Nb3B4 in No. 71 (biaxial ε∥ = -2%, (001) plane) was studied in r2SCAN, where its DOS near EF (about ±0.2 eV) equals 0.275 states/eV per atom.
HfWSn2O8 in Pmmm was studied in MACE-MPA-0 (machine-learned potential) (remark: without LO-TO splitting), where its top zone-centre optical mode equals 678 cm^-1.
CoPt2NiSi4 in Pm was studied in PBEsol, where its DOS near EF (about ±0.2 eV) equals 0.266 states/eV per atom.
Within HSE06@PBE, Au3AgS2 in No. 12 is found to have a calculated lowest direct bandgap of 1.167 eV.
Cu2NiPt in No. 160 was studied in EAM (force field), where its polycrystalline shear modulus in the Voigt-Reuss-Hill approximation equals 47.73 GPa, its VRH Young's modulus equals 128.8 GPa, its stiffness matrix element C11 equals 224.3 GPa, its stiffness matrix element C12 equals 113.6 GPa, its stiffness matrix element C13 equals 90.26 GPa and its stiffness matrix element C33 equals 240.5 GPa.
Within r2SCAN, Ga4ScYN6 in No. 8 (biaxial ε∥ = +1.6%, (100) plane) is found to have a direction-averaged hole mass mh (harmonic mean) of 1.304 m0, a strain energy per atom of 4.523 meV atom⁻¹ and an avg. in-plane stress (+ = tension) of 3.668 GPa.
Within GFN1-xTB (tight binding), Ge3Si2C in No. 44 is found to have a DOS near EF (about ±0.2 eV) of 0.032 states/eV per atom.
Within r2SCAN, Ni3CdGe4O8 in Pm (remark: not the ground state; doubtful: it includes the strain energy of another functional's geometry) is found to have a formation energy of -0.95 eV/atom.
Ta2MnO6 in No. 136 was studied in PBEsol, where its formation energy equals -2.60 eV/atom.
CdPbS2 in No. 166 (at the lattice parameters of PbCdSe2) was studied in PBE (remark: doubtful), where its electron effective mass equals 0.24 m0.
Within revTPSS, Sn2GeSiO8 in No. 82 (biaxial ε∥ = +1.6%, (110) plane) (remark: doubtful) is found to have a direction-averaged hole mass mh (harmonic mean) of 0.947 m0.
FeRu in No. 65 was studied in PBEsol (remark: doubtful: it includes the strain energy of another functional's geometry), where its formation energy equals 0.32 eV/atom.
Within PBEsol, ZnHgCdS3 in No. 156 is found to have an average volume per atom of 23.1 Å³/atom.
Within PBEsol, TiNiGe in Pnma is found to have an average volume per atom of 13.5 Å³/atom.
Within PBE+D3(BJ), HfNCl in R-3m is found to have a direction-averaged hole mass mh (harmonic mean) of 1.004 m0.
Within PBEsol, MoWReO9 in No. 10 is found to have a formation energy of -1.95 eV/atom.
Within PET-MAD-S 1.6 (machine-learned potential), NbZrC2 in No. 166 (uniaxial strain ε = +1.5% along [0001]) is found to have a strain energy per atom of 3.012 meV atom⁻¹ and a uniaxial stress σ (positive in tension) of 5.449 GPa.
Within RPBE, TaSiC2 in No. 156 (ordered P3m1 structure with 12% unlike-atom pairs) (remark: doubtful: it includes the strain energy of another functional's geometry) is found to have a formation energy of -0.07 eV/atom.
Within HSE06@PBE, ZnS in No. 156 is found to have a calculated electronic band gap of 3.16 eV. As measured, ZnS (phase not stated) has a band gap of 3.68 eV (bulk, approximate value).
Ga2AlBN4 in P3m1 was studied in HSE06@PBE, where its calculated lowest direct bandgap equals 4.404 eV.
Sn5Si2C in No. 156 was studied in PBEsol, where its DOS near EF (about ±0.2 eV) equals 0.311 states/eV per atom.
Ta2BaLi2O7 in No. 139 (uniaxial strain ε = -0.75% along [110]) was studied in SCAN, where its calculated electronic band gap equals 2.61 eV.
Within PBE, CaSbO3 in No. 221 (at the lattice parameters of SrSbO3) is found to have an average nearest-neighbor distance of 2.288 Å and a mean distance d_avg of the 12 nearest atoms from the Ca site of 2.988 Å.
TiZrPb2O6 in No. 99 (uniaxial strain ε = +0.75% along [100]) was studied in PET-OMAD-S+D3(BJ) (machine-learned potential), where its average volume per atom equals 13.1 Å³/atom.
Within PBE, MoTiN in No. 43 is found to have a DOS near EF (about ±0.4 eV) of 0.718 states/eV per atom.
Within PBE+D3(BJ), ordered AlSe0.75S0.25 in No. 156 is found to have a direction-averaged hole mass mh (harmonic mean) of 0.463 m0.
CdPbTe2 in No. 156 was studied in PBEsol, where its electron effective mass equals 0.30 m0.
Within AM05, TaCrSiC in P-3m1 (at 15 GPa) is found to have a DOS near EF (about ±0.2 eV) of 0.656 states/eV per atom.
rock-salt NaCl in No. 225 was studied in PBE, where its bulk modulus equals 24 GPa. As measured, it has a bulk modulus of 25 GPa (cubic, polycrystal, 293 K).
NbAgO2S in No. 46 was studied in SevenNet-l3i5 (machine-learned potential), where its lowest zone-center optical phonon frequency (negative if imaginary) equals 23.64 cm^-1.
NiAs-type MoN in P63/mmc (-3% uniaxial strain along [1-100]) was studied in PBE, where its lowest zone-center optical phonon frequency (negative if imaginary) equals 142.1 cm^-1.
Within MACE-MPA-0 (machine-learned potential), Ta2ScK2O8 in No. 123 is found to have a lowest zone-center optical phonon frequency (negative if imaginary) of -294.0 cm^-1.